Computed values

Formula & Symmetry & Case & Theory & Remark & Result \\
\hline
PtLaGe3 & No. 107 & +1.5% [001] uniaxial strain & r²SCAN & without LO-TO splitting & highest optical phonon frequency at Γ 228 cm⁻¹ \\
ordered In0.25Al0.75P0.25As0.75 & No. 25 & uniaxially strained by -3% along [010], zero transverse strain & GFN1-xTB (tight binding) & - & strain energy E_s 6.340 meV per atom; tension-positive uniaxial stress -3.081 GPa \\
CuPdScY & No. 216 & - & HSE & - & C44 22.18 GPa; ν_VRH 0.364; aggregate compressional wave velocity V_P 4.423 km/s; v_t (polycrystal) 2.047 km/s; Debye temperature derived from elastic moduli 254.7 K \\
CaSrNI & No. 164 & - & LDA & - & volume 23.2 Å³/atom \\
CoI3 & No. 148 & at 1.5 GPa & r²SCAN+rVV10 & without LO-TO splitting & highest optical phonon frequency at Γ 253 cm⁻¹ \\
ZnCuAs & No. 186 & +2.4% equibiaxial strain in (11-20) & PET-MAD-S 1.6 (machine-learned potential) & - & volume 18.5 Å³/atom \\
ordered Ta0.5Nb0.5VO5 & No. 38 & - & HISS & - & calculated lowest direct bandgap 3.918 eV \\
B19 IrMo & No. 51 & +1% equibiaxial strain in (001) & MACE-MPA-0 (machine-learned potential) & - & strain energy E_s 6.335 meV per atom; average in-plane stress (σ_xx + σ_yy)/2 (tensile > 0) 6.646 GPa \\
NiAgV6 & No. 200 & - & r²SCAN+SOC & - & calculated band gap E_g 0.00 eV \\
Ti5Te & No. 65 & at 12 GPa & GGA-PBEsol & - & unit-cell edge length a 4.251 Å; unit-cell parameter b 12.43 Å; c 3.551 Å; calculated density 6.493 g/cc; mean nearest-neighbour distance 2.687 Å; shortest Ti–X distance (X in the first shell) 2.660 Å \\
Zr8Pd & I4/mmm & on the lattice of Ta8Pd & r²SCAN & - & calculated band gap E_g 0.00 eV \\
MoTi3CN & No. 44 & - & GGA-PBEsol & - & calculated band gap E_g 0.00 eV \\